First-principles data

r2SCAN+rVV10 predicts that K2 Sb2 Si1 (Ibam, #72) has a density of 3.28 g/cm³, a decomposition energy (negative if stable) of 59 meV per atom and an E_coh of 2.85 eV atom⁻¹.
r2SCAN meta-GGA predicts that Sb1 Ta1 Tc2 (Fm-3m, #225) has a magnetic moment of 0.00 μB/atom.
r2SCAN meta-GGA gives Os1 Te3 Th1 (Cmcm, #63) a magnetic moment of 0.00 μB/atom.
r2SCAN with independent particles and HSE06's gap, at long wavelengths gives C2 Na1 Si1 (P-3m1, #164) (gap: HSE06, wavelength: 589, thickness: 500) a static refractive index in the independent-particle approximation of 2.26 and an independent-particle birefringence Δn in the long-wavelength limit of 0.056.